DFT results

| compound | symmetry | case | method | remark | result |
|---|---|---|---|---|---|
| bare W(110) | - | reaction HfCp(NMe2)3 → C11H22HfN3* + H* (by C-H scission; HfCp(NMe2)3 = (cyclopentadienyl)tris(dimethylamido)hafnium) at a full inhibitor layer of methanesulfonic acid (bound by MeSO3H → CH3SO3* + ½ H2; 6.1 per nm²), 1.48 nm² cell, gas at 10 Pa | transition-state theory on rev-vdW-DF2//r2SCAN+rVV10 | not checked against measurements; an inhibitor lifts off the surface, over an unknown barrier; an unconfirmed saddle; includes a rearrangement of the surface; the inhibitors move aside, over an unknown barrier; with estimated vibrations | Arrhenius activation energy of the reaction from the adsorbed state at 250 °C 1.16 eV; log10(k/s⁻¹) from the adsorbed state at 250 °C -3.0; log10 γ (γ = reaction probability per collision) at 250 °C -16.2 |
| Be-alloyed rock-salt MgO containing 4 Be in place of Mg per 16 formula units | - | one quasi-random cell, (001) film clamped to the lattice of VN, space group P1, pseudocubic axes a ≤ b | GGA-PBEsol | the same calculation in PBEsol on the r2SCAN+rVV10 structure missed its lab check | electronic contribution to the permittivity along a 3.17; bb component of the electronic dielectric tensor 3.18; optical-frequency dielectric constant for E ∥ c 3.21 |
| gas-phase dissociative electron attachment e⁻ + AsCl2(OEt) → AsCl(OEt)⁻ + Cl | - | - | CCSD(T)//ωB97X-D3(BJ) | not checked against measurements | thermochemical reaction threshold ΔE(0 K) 2.00 eV |
| imidazole adsorbed on α-cristobalite SiO2(101) with 4.9 single silanols per nm² | - | molecular adsorption, coverage 0.61 nm⁻² | RPBE-D3//r2SCAN+rVV10 | the same calculation in r2SCAN+rVV10 missed its lab check | adsorption energy E_ads (negative = exothermic) -0.99 eV |
| Ta replacing Al at the 180° (11-20) DW in wurtzite-phase AlN | - | armchair inversion domain wall, charge state q = +2, areal defect density 1/(107 Å²), flat-wall motion | PBEsol on r2SCAN+rVV10 geometries | not checked against measurements; uncorrected for its images' field, which can attract the wall | migration barrier for the domain-wall step through the defect, easier direction 1.516 eV; Eb (wall step through the defect, harder direction) 1.516 eV; largest overall uphill energy for the domain wall to get past the defect, easier of the two directions 1.918 eV; overall energy barrier for the domain wall to pass the defect, harder direction 1.919 eV |
| Ru at the coincidence-site interface formed by Cu(111) and wurtzite-type AlN(000-1) with N termination | - | one impurity atom per 0.72 nm², near-coincidence match of 13:9 surface cells, in-plane rotation 13.9°, misfit accommodated by straining AlN -2.2% and -2.2% | GGA-PBEsol | the same calculation in r2SCAN missed its lab check; an idealized interface, with no sites tried inside the AlN; the fracture surfaces are metastable; a lower, rearranged form isn't counted; the conductor would break within itself first | ΔW_sep per solute atom (Rice-Wang), solute on the Cu fracture surface, negative for embrittlement 0.26 eV |
| amorphous InGaZnO_x (In/Ga/Zn molar ratio 4/2/3) | - | O atom (bonded to 3 In and 1 Zn; 3.88 Å from the defect) at interstitial H (charge -1; as a hydroxyl; nearest metals In at 2.4 Å, In at 2.5 Å, Ga at 2.9 Å, Ga at 2.9 Å and In at 3.1 Å) | HSE06 on r2SCAN geometries | such values missed their lab check; a learned potential made the glass; it may ionize in a larger cell; metals trap two of the electrons, and in HSE06 such forms are almost never as stable as charge +1; includes a lasting rearrangement of the glass | ¹⁷O C_Q -2.37 MHz |
| monoclinic InGaZnO4 | #10 | H–vacancy defect pair (H_{i}–v_{Ga}), cation-ordered structure, total magnetic moment 0 μB for q = 0 and 1 μB for q = -1, metastable configuration at q = 0 | HSE | one charge is never the lowest (negative U); a lower electronic state was found; one charge would lose its carrier to a band | (−1/0) CTL above the VBM -0.04 eV; (−1/0) CTL below the CBM 3.06 eV |
| zincblende GaSb | #216 | Si substituting for Sb | HSE | not checked against measurements | most positive stable charge 0.00 e; q_min (lowest stable charge state) -1 e |
| ring ligand loss from adsorbed Ni(cyclo[C(CHCH3)CHCHCHCH]) to give Ni* and cyclo[C(CHCH3)CHCHCHCH]* on the Si termination of NiSi2(111) | - | - | rev-vdW-DF2 | this method missed its lab check; a bond is so stretched that an adsorbate may be little more than its pieces | activation energy from the adsorbed reactant 0.06 eV |
| dimer-reconstructed Si(100)-(2×1) surface with each dimer atom capped by one H | - | etch step (*Ge)2(*SiH)SiF + HF(g) → (*Ge)2SiF2 + *SiH2 (HF breaking the Si-Si dimer bond; Ge in place of two of the site's Si neighbours), lateral cell area of 1.18 nm² | r2SCAN+rVV10 | this method missed its lab check on barriers | intrinsic barrier from the adsorbed state 1.47 eV; transition state energy with respect to the separated reactants 1.10 eV; reverse activation barrier, Ea,rev 2.69 eV |
| polar orthorhombic (Pca21) HfO2 with Al on 12.5% of the cation sites and compensating vacancies on 3.12% of the O sites, with the dopants clustered on neighbouring sites | - | stress-free, Hf28Al4O62 cell | r2SCAN+rVV10 | - | Bader charge of Al (average) 2.58 e; Bader charge of Hf (average) 2.73 e; Bader charge of O (average) -1.40 e |
| amorphous InGaZnO_x (In/Ga/Zn molar ratio 1/3/6) | - | O atom (bonded to 3 In and 1 Ga; to 2 In and 1 Ga without the defect; 3.18 Å from the defect) at an O vacancy holding two H (charge 0; as two H on metals; the missing O was bonded to 1 In, 1 Ga and 2 Zn; nearest metals Ga at 1.8 Å, Zn at 1.8 Å, Zn at 2.5 Å, In at 2.9 Å and Zn at 3.5 Å) | LAK on r2SCAN geometries | such values missed their lab check; a learned potential made the glass; includes a lasting rearrangement of the glass | ¹⁷O C_Q 1.35 MHz |
| gaseous Nb(O)H | - | name: hydridooxoniobium | ωB97X-D3(BJ) | - | harmonic vibrational frequency of mode 1 of 3 (ascending order) 523 1/cm; harmonic vibrational frequency of mode 2 of 3 (ascending order) 1065 1/cm; harmonic vibrational frequency of mode 3 of 3 (ascending order) 1754 1/cm |
| reaction N2* → 2 N* on Si-terminated hexagonal MoSi2(10-11) | - | - | rev-vdW-DF2 | this method missed its lab check | transition-state energy relative to the gas-phase reactant 0.55 eV |
| Te diffusion along the Σ5(210)[001] STGB in fcc Ag | - | - | RPBE | the same calculation in r2SCAN missed its lab check | diffusion barrier of the Te_AgV_Ag pair along [1-20] 0.50 eV; Em of the Te interstitial/interstitialcy along [001] 0.46 eV; Em of the Te interstitial/interstitialcy along [1-20] 0.49 eV |